DFT results

formula & case & functional & remark & log10 of the forward rate coefficient in s⁻¹ at 200 °C & log10 of the forward rate coefficient in s⁻¹ at 300 °C & log10 of the forward rate coefficient in s⁻¹ at 400 °C & log10 of the reverse rate constant in s⁻¹ at 300 °C, per site at unit coverages \\
\hline
reaction Ru(Me-amd)(CO)* → Ru(CO)* + Me-amd* on Ru(0001) & Me-amd: N,N'-dimethylacetamidinate & harmonic transition-state theory on r2SCAN+rVV10//rev-vdW-DF2 & the same calculation in rev-vdW-DF2 missed its lab check on barriers & 7.9 & 8.8 & 9.4 & 10.2 \\
surface reaction Zn(C2H5)_ad → Zn_ad + C2H5_ad on Ni(111) & - & harmonic transition-state theory on optB88-vdW//rev-vdW-DF2 & the same calculation in rev-vdW-DF2 missed its lab check on barriers & 4.5 & 5.8 & 6.8 & 7.3 \\